Calculated properties

Calculations on the Ba(Hf)–Ta(Hf) pair in monoclinic hafnium(IV) oxide in P2₁/c, #14 (net magnetization 1 μB (q = -2), 2 μB (q = -3)) with HISS (remark: the spin is unsure; the pair isn't bound at some charges; the host also self-traps holes; such values missed their lab check) yield a vertical emission energy for radiative capture of a hole by the defect in charge state -3 of 5.43 eV.
Calculations on Pd_3 cluster on the clean GaAs(110) surface with r²SCAN+rVV10 (remark: this method missed its lab check; reactions weren't searched for, so a lower one may exist) yield a relative energy of the surface-bond-cleaving geometry versus the lowest-lying intact geometry of -0.33 eV.
With LAK on r²SCAN geometries, we obtain for a Ga atom (bonded to 4 O; 2.89 Å from the defect) at interstitial H (charge -1; as H on metal; nearest metals Zn at 1.6 Å, Zn at 1.7 Å, Zn at 2.8 Å, Zn at 2.8 Å and Ga at 2.9 Å) in amorphous In-Ga-Zn oxide (In:Ga:Zn = 1:3:6) (remark: such values missed their lab check; a learned potential made the glass; usually not the lowest form at this charge; includes a lasting rearrangement of the glass) a ⁷¹Ga C_Q of -11.5 MHz.
Calculations on Ru at the Σ9 (111)/(-1-15)[1-10] asymmetric tilt grain boundary in fcc Cu (substituting for Cu, 1.0 solute atoms per nm²) with PBEsol + Landauer transport (remark: the same calculation in r2SCAN missed its lab check on pure metals' clean boundaries; a lower structure may exist; may not be converged) yield an added area-specific resistance vs. the undoped boundary of 0.134 fΩ m², a resistance–area product (RA) of 0.278 fΩ m², an average electron reflection coefficient, incident from the (111) grain of 23.2 %, an average electron reflection coefficient, incident from the (-1-15) grain of 24.4 % and a Landauer conductance per unit area of 0.8561 ×10¹⁵ S/m².
Calculations on hydrogen interstitial defect in a-In-Si-O, In/Si = 14/1 (152-atom model no. 3) with HSE06 (relaxed in HSE06) + transition-state theory with r²SCAN prefactors (remark: a learned potential made the glass; the activation energy is too high, to judge by measurements on In-Ga-Zn oxides) yield an effective activation energy of defect diffusion, charge state +1, 100 to 400 °C of 1.25 eV and a common logarithm of the pre-exponential diffusion constant D₀ in cm² s⁻¹, charge state +1, 100 to 400 °C of -1.3.
Calculations on an O atom (bonded to 3 Ga; 3.11 Å from the defect) at an O vacancy (charge +2; the missing O was bonded to 2 Ga and 1 Zn; nearest metals Zn at 2.4 Å, Ga at 2.5 Å, Ga at 2.8 Å, Ga at 2.9 Å and Zn at 3.3 Å) in amorphous Ga-Zn oxide (Ga:Zn = 2:1) with HSE06 on r²SCAN geometries (remark: such values missed their lab check; a learned potential made the glass; the sign means little, as η is near 1) yield a ¹⁷O quadrupole coupling constant (C_Q) of 4.29 MHz.
Calculations on the Mn(Ga)–Va(Ga) pair in wurtzite gallium mononitride in P6₃mc, #186 (charge 0, spin 5/2, about Cs symmetry, nucleus: N with 1 Mn at 1.72 Å and 2 Ga at 1.95 Å, 1.72 Å from the atom with the most spin) with r²SCAN on HSE06 geometries (remark: may be spin-contaminated; in a test radical the isotropic part was over 25% off the all-electron value) yield a ¹⁴N isotropic hyperfine coupling constant of -4.10 MHz and a dipolar hyperfine coupling T of ¹⁴N (A∥ = A_iso + 2T) of -1.35 MHz.
Calculations on an Al atom (in AlCl2; bonded to 2 Cl, and to Si of the surface) of the adsorbed product of the step Si-H* + AlCl3 → Si-AlCl2* + HCl on Si₀.₅Ge₀.₅(100)-2×1 with 1 ML of H (one on every dimer atom) (surface coverage 0.82 nm⁻²) with HSE06 ΔSCF on r²SCAN+rVV10 geometries (remark: its lab check passed, but had no case like this; one random arrangement of the alloy; its calibration, in a metal, may not carry over; the product may have lower forms) yield an EB(Al 2p3/2) (adsorbate-free surface E_vac = 0, calibrated to one experimental line) of 79.34 eV.
Calculations on HfSe₂ under ZrSSe (Se-Zr-S from the bottom), AbC AcB-stacked bilayer (site letters run upward, cations lowercase and anions uppercase, layers constrained to equal in-plane lattice constants) with HSE06-D3(BJ) on r²SCAN+rVV10 geometries (remark: not checked against measurements) yield a ΔV (top vacuum − bottom vacuum) of 100.8 mV.
With optB88-vdW//rev-vdW-DF2, we obtain for the surface dissociation step CNH₂* + * → CNH* + H* on Co/Si-terminated CoSi₂(110) (remark: not checked against measurements) a reaction energy with each species adsorbed separately of 0.19 eV.
With r²SCAN+rVV10, we obtain for the reaction Al-O + HCl → Al-Cl + H-O of one molecule with one Al-O bond in LaAlO₃ (amorphous) (one representative site: d(Al–O) = 1.79 Å, attacked Al neighbors 4 O, leaving O neighbors 2 Al + 1 La, ∠Al–O–X = 93°, 126° from this bond) (remark: a learned potential made the glass) a calculated zone-centre energy gap of the cell prior to the molecule's arrival of 4.14 eV.
With r2SCAN meta-GGA, we obtain for Ti at the Σ9 (114)[1-10] symmetric tilt grain boundary in fcc Ir (substituting for Ir, 0.8 solute atoms per nm²) (remark: a lower structure may exist) a shortest Ti-Ir contact of 2.67 Å, a Bader charge of the Ti solute of 1.65 e and a solute-induced expansion normal to the boundary (relative to the clean boundary) of 0.00 Å.
With r²SCAN on HSE06 geometries, we obtain for the Ga(Ge)–Va(Ge) pair in diamond-cubic germanium (at the measured lattice, charge 0, spin 1/2, about Cs symmetry, nucleus: Ge with 4 Ge at 2.45 to 2.48 Å, 2.48 Å from the atom with the most spin, mean of 2 alike) (remark: sensitive to the k-mesh) an atomic spin population (Voronoi partitioning) of 0.047 electrons.
Calculations on Ta in Im-3m (in shear on (112) along [11-1], other stresses relaxed) with r2SCAN meta-GGA yield a Ta–Ta minimum distance at the first peak in stress, among atoms neighbouring in the unstrained crystal of 2.84 Å and a longest Ta-Ta distance among the unstrained crystal's neighbours, at the first peak of stress of 3.39 Å.
With RPBE//rev-vdW-DF2, we obtain for the reaction Rh(hfac)(CO)2* → Rh(CO)2* + hfac* on Rh(211) precovered with 5.6 NH per nm² (1.78 nm² cell, hfac: hexafluoroacetylacetonate) (remark: a lower path may have been missed; DFT didn't follow the whole path; the reactant is unbound in this method, so this means little; the top lies below the separated reactants or products) an activation barrier relative to the adsorbed reactant of -0.22 eV.
Calculations on the N(O)–Y(Zr) pair in monoclinic zirconium(IV) oxide in P2₁/c, #14 (charge +3, spin 1/2, on the O site with 3 Zr at a mean 2.09 Å, about C1 symmetry, nucleus: Zr with 7 O at 2.02 to 2.35 Å, 3.15 Å from the atom with the most spin) with PBEsol on HSE06 geometries yield a quadrupole interaction constant eQV_zz/h for zirconium-91 of -37.4 MHz and an atomic spin population (Voronoi partitioning) of 0.014 electrons.
With r2SCAN meta-GGA, we obtain for Hf on La's site next to Hf on La's site in hexagonal La2O3 in P-3m1 (in its lowest form at each charge) (remark: depends on the cell's size; its two charges lie on unlike sites or axes; not checked against measurements) a pressure coefficient of the (+2/0) charge transition level with respect to the valence band edge of -1 meV/GPa and a pressure coefficient of the (+2/0) transition level relative to the conduction band, as depth below the CBM of 3 meV/GPa.
With r²SCAN+rVV10, we obtain for the reaction CH3* + H* → CH2* + H2(g) (elimination from an adsorbed fragment; the group's H leaves with the other site's H) at two bonded surface atoms (Si-CH3 and C-H) on 4H-SiC(11-20) slab with the remaining surface sites capped by H atoms (1.07 nm² supercell) (remark: the path's product lies well above the lowest) an outward dipole moment change Δμ per cell after the reaction step, relative to the surface before it, excluding any gas-phase product of -0.03 e Å.
With ωB97M-V/SMD//B3LYP-D4, we obtain for the second intermediate in the aqueous cleavage of the Ge-N bond of GeF3-NH2 (a cluster model of the oxidised surface of a nitride of Ge) by HF2⁻ (3 further explicit waters, etchant at 1 mol/L, associative path; at this point: adduct) a Ge–N(leaving group) Wiberg bond index of 0.73, an IAO-derived charge of the germanium center of 1.82 e, an intrinsic atomic orbital (IAO) charge of the departing nitrogen of -0.91 e and a Ge-O Wiberg bond order (new bond) of 0.73.
Calculations on the reaction CH3CH2OH* + F* → CH3CH2O* + HF* on Pt(111) with rev-vdW-DF2 (remark: this method missed its lab check; a lower minimum lies just before the saddle; the top lies below the separated reactants or products) yield an activation energy relative to the separately adsorbed reactants of -0.19 eV.
Calculations on monoclinic (P21/c) ZrO2 with Mg on 6.25% of the cation sites and compensating vacancies on 3.12% of the O sites (clamped to the polar phase's (111) plane at +2% biaxial strain, in its own lowest orientation, one quasi-random Zr30Mg2O62 cell) with r²SCAN+rVV10 yield a mean bond length around Zr of 2.134 Å.
With optB88-vdW//rev-vdW-DF2, we obtain for the reaction ZrCp2Cl* + AlH3Cl* → ZrHCp2Cl* + AlH2Cl* on Al-terminated D023-ZrAl3(110) (remark: this method puts whole depositions too far uphill) a reaction energy with each species adsorbed separately of -0.52 eV.
Calculations on N₂H₄* → 2 NH₂* on F-precovered Ru(0001) (11.8 F/nm²) (surface cell area 1.02 nm²) with optB88-vdW//rev-vdW-DF2 (remark: the same calculation in rev-vdW-DF2 missed its lab check on clean surfaces' barriers; any barrier to entering the layer is left out) yield an ETS relative to the gas-phase reactant of -1.47 eV.
Calculations on a freestanding 1.99 nm (001) film of HfAl₃ in I4/mmm, #139 (D022-ordered, 9-monolayer slab, Al termination at both surfaces, T = 300 K, current parallel to [010]) with PBEsol + non-self-consistent spin-orbit coupling on rescaled r²SCAN geometries (remark: not checked against measurements) yield a width-normalised ballistic conductance for a chemical potential shift of -0.2 eV of 10.0 G₀/nm, a width-normalised ballistic conductance for a chemical potential shift of -0.1 eV of 9.69 G₀/nm, a width-normalised ballistic conductance for a chemical potential shift of +0.1 eV of 10.0 G₀/nm and a width-normalised ballistic conductance for a chemical potential shift of +0.2 eV of 10.2 G₀/nm.
With PBEsol on r²SCAN geometries, we obtain for substitutional vanadium on the Ta site in tantalum heminitride in P-31m, #162 (remark: not checked against measurements) a defect formation energy of dissolved V, chemical potentials fixed by bulk V and bulk Ta of 0.22 eV.
Calculations on gaseous GaMe(OSiMe3) (name: methyl(trimethylsiloxo)gallium) with binary-encounter-Bethe (BEB) theory on G0W0 levels//ωB97X-D3(BJ) (remark: not checked against measurements) yield an electron energy at the ionization cross section maximum of 72 eV.
With r²SCAN+rVV10, we obtain for polar orthorhombic (Pca21) ZrO2 with La on 6.25% of the cation sites and compensating vacancies on 1.56% of the O sites ((001) film at -3% biaxial strain, one quasi-random Zr30La2O63 cell, uniform polarization reversal with oxygen crossing the cation planes, through Pbcm) a cell volume per cation at the saddle point of 33.17 Å³ and a calculated electronic band gap (at the transition state) of 3.68 eV.
Calculations on B on Al's site next to Mg on Al's site in wurtzite AlN in P63mc (charge +1, spin 1, about Cs symmetry, nucleus: N with 3 Al at 1.91 Å and 1 Mg at 2.35 Å, 5.21 Å from the atom with the most spin) with HSE06 hybrid DFT yield a ¹⁴N isotropic hyperfine coupling constant of 8.37 MHz, a dipolar hyperfine coupling T of ¹⁴N (A∥ = A_iso + 2T) of 15.8 MHz, a ¹⁴N nuclear quadrupole coupling constant of 5.44 MHz, a η of 0.02, an atomic spin population (Voronoi partitioning) of 0.680 electrons and a net s-electron spin within the atom's projector augmented-wave sphere of 0.015 electrons.
Calculations on the Mg(C)–Va(C) pair in diamond (carbon) (charge +1, spin 3/2, about C2h symmetry, nucleus: C with 4 C at 1.49 to 1.55 Å, 1.49 Å from the atom with the most spin, mean of 2 alike) with HSE06 hybrid DFT (remark: a state with opposed spins is lower; the ground state is unsure) yield a ¹³C Fermi contact term a of -6.02 MHz, a dipolar part of the ¹³C hyperfine interaction, (A∥ − A_iso)/2 of 0.56 MHz, an atomic spin population (Voronoi partitioning) of -0.004 electrons, a net s-electron spin within the atom's projector augmented-wave sphere of -0.003 electrons and an atomic p spin population ρp (PAW sphere) of -0.009 electrons.
Calculations on V on Ta's site in TiTaN2 in I41/amd (an ordered alloy) with RPBE on r²SCAN geometries (remark: not checked against measurements) yield a defect formation energy of dissolved V, chemical potentials fixed by bulk V and bulk Ta of -0.12 eV.
Calculations on an In atom (neighbours O at 2.04, 2.11, 2.23 and 2.25 Å; H at 1.89 Å; nearest metal In at 3.08 Å; 1.89 Å from the defect) at interstitial H (charge -1; as H on metal; nearest metals In at 1.9 Å, In at 2.0 Å, In at 2.9 Å, Zn at 3.1 Å and Zn at 3.4 Å) in amorphous indium zinc oxide with an atomic In:Zn ratio of 5:1 with HSE06 ΔSCF on r²SCAN geometries (remark: not checked against measurements; a learned potential made the glass; usually not the lowest form at this charge; without the cell's charged background, about 0.2 eV higher per unit of positive charge) yield an In 3d binding energy relative to the average for indium in the defect-free film of 0.15 eV.
With r²SCAN+rVV10, we obtain for a C atom (bonded to 3 H and O) of intact adsorbed MeOH on fluorinated wurtzite ZnO(10-10), with 11.9 F per nm² (coverage 0.75 per nm²) (remark: the surface is metastable, as it has a lower form) a r(C-H) of 1.09 Å, a r(C-O) of 1.44 Å and a perpendicular height above the outermost heavy atom of the adsorbate-free substrate of 1.4 Å.